[DD-RSH-CAM] GaAlSb2 in P-4m2, Sn on Ga's site, an ordered alloy: distance from the Sn atom to its nearest neighbour, Sb (charge +1) = 2.78 Å, displacement of the Sn atom from the lattice site (charge +1) = 0.01 Å